Computed values

Q: What does DFT (r2SCAN) give for bromine diffusing interstitially in rhombohedral LaAlO$_3$ (path: the lowest for long-range travel, charge +1) (remark: an unconfirmed saddle; not checked against measurements)?
A: The migration barrier is 1.57 eV.

Task: estimate the DFT (PBEsol) result for vacancy-assisted diffusion of substitutional gallium on silver sites in fcc Ag (path: the lowest for long-range travel).
Answer: migration barrier 0.60 eV

Q: What does optB86b-vdW on r²SCAN geometries give for beryllium diffusing interstitially in TaSi$_2$ in P6$_2$22 (remark: not checked against measurements)?
A: The migration barrier (along [100]) is 1.71 eV, the migration barrier (in all three dimensions) is 2.16 eV and the solution energy at the highest saddle (against bulk Be) is 3.40 eV.

Q: What does RPBE on r²SCAN geometries give for Ti migration by the vacancy mechanism in RhAl in Pm-3m (on Rh's site, paired with a vacancy of Rh) (remark: not checked against measurements; an upper bound; activation energies built on it missed their lab check)?
A: The migration barrier (in all three dimensions) is 3.28 eV and the top of the highest hop in which the guest moves (above the lowest guest-vacancy pair) is 2.21 eV.

Task: estimate the RPBE on r²SCAN geometries result for antimony diffusing interstitially in IrO$_2$ in P4$_2$/mnm (remark: not checked against measurements; a structure wasn't relaxed in its final electronic state).
Answer: migration barrier (along [001]) 0.54 eV, migration barrier (in all three dimensions) 1.62 eV, solution energy at the highest saddle (against bulk Sb) 5.79 eV, energy of the true interstitial above the lowest form, where it takes a host atom's site 0.23 eV and migration barrier as a true interstitial, never resting on a host atom's site 0.32 eV

Task: estimate the optB86b-vdW on r²SCAN geometries result for iridium diffusing interstitially in Mo$_3$Si in Pm-3n (remark: not checked against measurements).
Answer: migration barrier (in all three dimensions) 1.42 eV and solution energy at the highest saddle (against bulk Ir) 6.93 eV

Task: estimate the PBEsol on r²SCAN geometries result for vacancy-mediated migration of magnesium in V$_2$N in P-31m (replacing vanadium, with a vanadium-site vacancy as its partner) (remark: not checked against measurements; activation energies built on it missed their lab check).
Answer: migration barrier (within the (001) plane) 2.86 eV, upper bound on the migration barrier (in all three dimensions) 2.86 eV and top of the highest hop in which the guest moves (above the lowest guest-vacancy pair) 1.46 eV

Task: estimate the RPBE on r²SCAN geometries result for vacancy-mediated migration of aluminum in IrSi in Pnma (Si sublattice, paired with V_Si, lattice parameters b < a < c) (remark: not checked against measurements; activation energies built on it missed their lab check).
Answer: migration barrier (along [010]) 1.05 eV, upper bound on the migration barrier (in all three dimensions) 1.52 eV and top of the highest hop in which the guest moves (above the lowest guest-vacancy pair) 0.66 eV

Q: What does DFT (r2SCAN) give for diffusion of the pair of substitutional Ag and a vacancy on Si sites along the (211) twin boundary in C11b MoSi2 (remark: not checked against measurements)?
A: The migration barrier (along [1-20]) is 2.38 eV, the migration barrier (along [21-5]) is 2.38 eV and the migration barrier in the easiest direction minus the bulk's is 1.48 eV.

Q: What does optB86b-vdW on r²SCAN geometries give for vacancy-mediated migration of tungsten in PtAl$_2$ in Fm-3m (Al-site substitutional–vacancy pair, vacancy also on the Al site) (remark: not checked against measurements; activation energies built on it missed their lab check)?
A: The migration barrier (in all three dimensions) is 1.54 eV and the top of the highest hop in which the guest moves (above the lowest guest-vacancy pair) is 1.54 eV.

Q: What does hybrid DFT (HSE06) give for S migration by the interstitial mechanism in monoclinic ZrO2 in P21/c (path: the lowest for long-range travel within one plane, charge +2) (remark: not checked against measurements)?
A: The migration barrier is 2.34 eV.

Task: estimate the DFT (r2SCAN) result for vacancy-mediated migration of scandium in Ti$_2$CN in I4$_1$/amd (atomically ordered alloy, impurity substituting for titanium and paired with a vacant titanium site) (remark: not checked against measurements; activation energies built on it missed their lab check).
Answer: migration barrier (in all three dimensions) 4.53 eV and top of the highest hop in which the guest moves (above the lowest guest-vacancy pair) 4.38 eV

Q: What does DFT (r2SCAN) give for osmium diffusing interstitially in Ta$_4$N$_3$ in I4/mmm (vacancy-ordered rock-salt structure) (remark: not checked against measurements; the ideal crystal is unstable in this method)?
A: The migration barrier (within the (001) plane) is 2.87 eV, the upper bound on the migration barrier (in all three dimensions) is 3.42 eV and the solution energy at the highest saddle (against bulk Os) is 9.99 eV.

Q: What does DFT (r2SCAN) give for indium diffusing interstitially in Nb$_4$N$_3$ in I4/mmm (remark: not checked against measurements)?
A: The migration barrier (within the (001) plane) is 2.96 eV, the upper bound on the migration barrier (in all three dimensions) is 3.76 eV and the solution energy at the highest saddle (against bulk In) is 10.71 eV.

Task: estimate the DFT (PBEsol) result for diffusion of the pair of substitutional Ag and a vacancy on Al sites along the Σ3 (112)[1-10] symmetric tilt grain boundary in CsCl-type IrAl (remark: not checked against measurements; a path might leave an antisite behind).
Answer: migration barrier (along [11-1]) 3.17 eV, migration barrier in the easiest direction minus the bulk's -0.42 eV and migration barrier in the easiest direction minus the bulk's, plus the segregation energy -0.66 eV

Task: estimate the optB86b-vdW on r²SCAN geometries result for vacancy-mediated migration of gallium in RuSi in Pm-3m (Si-site substitutional–vacancy pair, vacancy also on the Si site) (remark: not checked against measurements; activation energies built on it missed their lab check).
Answer: migration barrier (in all three dimensions) 1.66 eV and top of the highest hop in which the guest moves (above the lowest guest-vacancy pair) 1.66 eV